rutile TiO$_{2}$ with 1 Ti replaced by Ca and 2 O by F in a supercell of 8 formula units, stress-free P1 cell, most stable atomic arrangement found, axes from the ideal rutile unit cell (a ≤ b) / PBEsol (remark: not checked against measurements; the cell is polar, so this may be a frozen ferroelectric's response; undoped rutile TiO2 comes out much too soft; includes local shifts around the defects) / ionic polarization from formal charges 15.8 μC/cm²
gas-phase addition reaction of MoO$_{2}$Br$_{2}$ with SiH$_{4}$ giving MoH(O)(SiH$_{3}$O)Br$_{2}$ / transition-state theory with Eckart tunneling on PBE0-D3(BJ)//ωB97X-D3(BJ) (remark: not checked against measurements; may be far slower at low pressure) / log10 of the rate constant in cm³ molecule⁻¹ s⁻¹ (100 °C, high-pressure limit) -24.2 / log10 of the rate constant in cm³ molecule⁻¹ s⁻¹ (200 °C, high-pressure limit) -21.9 / log10 of the rate constant in cm³ molecule⁻¹ s⁻¹ (300 °C, high-pressure limit) -20.4 / log10 of the rate constant in cm³ molecule⁻¹ s⁻¹ (400 °C, high-pressure limit) -19.3
dissociation step *H$_{2}$ → 2 *H on the (111) facet of NiSi terminated by both Ni and Si / harmonic transition-state theory on RPBE//rev-vdW-DF2 / log10 of the forward rate constant in s⁻¹ (200 °C) 6.8 / log10 of the forward rate constant in s⁻¹ (300 °C) 7.2 / log10 of the forward rate constant in s⁻¹ (400 °C) 7.5 / log10 of the backward rate constant in s⁻¹ (300 °C, per site at unit coverages) 1.8 / log10 of the reaction probability per collision from the gas (300 °C) -4.4
interfacial P at coincident Mo(110)/Ru(0001), area per solute 1.05 nm², surface cell ratio 15:16, relative rotation 24.7°, residual Ru strain 3% / 0.9% / RPBE (remark: the same calculation in r2SCAN missed its lab check; an idealized interface, with no sites tried inside the Ru) / Rice-Wang change in the work of separation per solute atom (negative if embrittling) (solute on the Mo fracture surface) -1.27 eV
polar orthorhombic (Pca21) ZrO2 with Ge on 6.25% of the cation sites, clamped to the polar phase's (001) plane at +1% biaxial strain, in its own lowest orientation, one quasi-random Zr30Ge2O64 cell / r²SCAN+rVV10 (remark: not checked against measurements) / shortest edge of the pseudocubic cell 5.017 Å / middle edge of the pseudocubic cell 5.093 Å / longest edge of the pseudocubic cell 5.349 Å
Pca2₁ HfO$_{2}$ with 6.25% Ce on the cation sites, single-domain (001) epitaxial film at +3% in-plane biaxial strain, single Hf$_{30}$Ce$_{2}$O$_{64}$ SQS, 1 ∥ long axis, 3 ∥ polarization defined relative to the fluorite phase / r²SCAN+rVV10 (remark: not checked against measurements) / elastic constant C11 138 GPa / elastic constant C22 349 GPa / elastic constant C33 336 GPa / elastic constant C23 99 GPa / elastic constant C13 35 GPa / elastic constant C12 24 GPa
Sc_Al + O_N complex at the (21-30)-plane 180° domain wall in wurtzite AlN, IDB* model, kink interval 2½ cells, step mechanism: kink motion, charge: +1, sites: (0.333, 0.667, 0) and (-0.333, 0.333, 0) in nonpolar parent cell coordinates, wall area per defect: 82 Å² / LDA on r²SCAN+rVV10 geometries (remark: not checked against measurements; uncorrected for its images' field, which can attract the wall) / highest overall climb for the wall to pass the defect (easier direction) 1.227 eV / highest overall climb for the wall to pass the defect (harder direction) 1.227 eV
Si$_{36}$N$_{22}$C$_{28}$H$_{54}$ model of a-SiCN:H at 39 at% H, reaction Si-CH3 + NH3 → Si-NH2 + CH4 of one molecule with one Si-CH3 bond, a single typical 1.87 Å bond between the attacked Si (bound to 1 N, 3 C) and the leaving C (bound to 3 H, 1 Si, angles to the bond 105°, 113°, 116°) / r²SCAN on r²SCAN+rVV10 geometries (remark: the same calculation in r2SCAN+rVV10 missed its lab check on reaction energies; the glass is a bond-switching model) / reaction energy (from the free gas and the empty glass, with the by-product removed to the gas, negative if favourable) -0.85 eV